DFT results

Q: What does Stillinger-Weber (force field) give for Cd6S3SeTe2 (P3m1) (+1% biaxial strain in the (11-20) plane)?
A: The energy relative to the unstrained cell is 1.816 meV/atom and the mean in-plane stress, positive in tension is 1.007 GPa.

Task: estimate the PET-OMat-S (machine-learned potential) result for PtPdGeSi (P2₁, no. 4).
Answer: formation energy -0.41 eV per atom

Q: What does LDA give for GeSi₅N₈ (Pm, no. 6) ((100) in-plane biaxial strain of -2.25%, no out-of-plane cell relaxation) (remark: doubtful)?
A: The energy relative to the unstrained cell is 20.92 meV/atom.

Task: estimate the MACE-MPA-0 (machine-learned potential) result for MgHgS₂ (R3m, no. 160) (remark: without LO-TO splitting).
Answer: highest zone-center phonon 312 cm⁻¹

Task: estimate the optB88-vdW result for TiNbN₂ (P-6m2, no. 187).
Answer: magnetic moment 0.17 μB per atom

Q: What does PET-MAD-S 1.6 (machine-learned potential) give for Sc₄AlN₅ (C2/m, no. 12)?
A: The lowest optical phonon at the zone centre (negative if imaginary) is 212.4 cm⁻¹.

Task: estimate the r²SCAN result for W₃ReSe₈ (P-6m2, no. 187).
Answer: density of states within about 0.4 eV of the Fermi level 0.177 states/eV per atom, spin polarisation near the Fermi level 57.81 % and largest spin moment on one atom 0.691 μB

Task: estimate the GW (G₀W₀@PBE) result for In₃P₂As (P3m1, no. 156).
Answer: calculated band gap 0.84 eV

Task: estimate the PBE0 result for Ge₂TeSe (R3m, no. 160) (-2% (0001) biaxial strain).
Answer: calculated band gap 0.79 eV

Q: What does PBE0@PBE give for Al2CO (P-6m2)?
A: The calculated smallest direct gap is 3.628 eV.

Q: What does LDA give for SnGe3 (P3m1) (+1.2% uniaxial strain along [0001])?
A: The energy relative to the unstrained cell is 1.401 meV/atom and the uniaxial stress, positive in tension is 1.478 GPa.

Task: estimate the MACE-MPA-0 (machine-learned potential) result for HgZn2Se3 (Immm).
Answer: shear modulus (Hill average) 22.63 GPa and Young's modulus (Hill average) 60.29 GPa